Computed values

We ran PBEsol+D3(BJ) on γ-elemental nitrogen (remark: doubtful: it includes the strain energy of another functional's geometry) and found that its relative total energy (Immm phase taken as zero) is -10.11 meV atom⁻¹.